r²SCAN run on ScGa in contact with 6H-SiC (0001) finished: interface energy E_int = 1.38 J m-2
r²SCAN run on ScCu₂Ga in contact with Cd₂SeTe (001) finished: interface energy E_int = -0.24 J m-2
r²SCAN run on ScCu₂Ga in contact with β-Ga₂O₃ (2̄01) finished: interface energy E_int = -1.70 J m-2
r²SCAN run on PdH in contact with AlSb (001) finished: interface energy E_int = -0.85 J m-2
r²SCAN run on TaPt3 on 4H-SiC(0001) finished: interface energy E_int = 1.28 J m-2
r²SCAN run on Zr₃Si₂ in contact with CdZnTe₂ (001) finished: interface energy E_int = -0.09 J m-2
r²SCAN run on Cr3Si on ZnO(10-10) finished: interface energy E_int = 1.63 J m-2
r²SCAN run on HfPt3 on AlGaN2(000-1) finished: interface energy E_int = 2.06 J m-2
r²SCAN run on ScSi in contact with O-terminated diamond (111) finished: interface energy E_int = -5.55 J m-2
r²SCAN run on Sb in contact with AlGaN₂ (0001̄) finished: interface energy E_int = 1.97 J m-2
r²SCAN run on Hf₂Si in contact with Si (100), with interfacial S finished: interface energy E_int = 0.82 J m-2
r²SCAN run on Ba on BP(001) finished: interface energy E_int = -1.32 J m-2
r²SCAN run on Ti₃Sb in contact with H-terminated diamond (100) finished: interface energy E_int = 0.69 J m-2
r²SCAN run on Tb in contact with 4H-SiC (0001̄) finished: interface energy E_int = 0.73 J m-2
r²SCAN run on Rh3Se8 on ZnSe(001) finished: interface energy E_int = 0.83 J m-2
r²SCAN run on V₂H in contact with SiGe (100) finished: interface energy E_int = 0.80 J m-2
r²SCAN run on Mo in contact with 3C-SiC (110) finished: interface energy E_int = 2.12 J m-2
r²SCAN run on TaPd₂ in contact with GaSb (110) finished: interface energy E_int = 0.28 J m-2
r²SCAN run on Ca5Si3 on Si(111), with segregated Ag finished: interface energy E_int = 0.39 J m-2
r²SCAN run on NbB2 on 6H-SiC(0001) finished: interface energy E_int = 1.36 J m-2
r²SCAN run on La₂Ni₃ in contact with GaN (101̄0) finished: interface energy E_int = -0.01 J m-2
r²SCAN run on NiAl in contact with AlN (101̄0) finished: interface energy E_int = 2.14 J m-2
r²SCAN run on NiAl in contact with AlGaN₂ (0001̄) finished: interface energy E_int = 1.28 J m-2
r²SCAN run on Ca₅Si₃ in contact with Ge (111) finished: interface energy E_int = 0.02 J m-2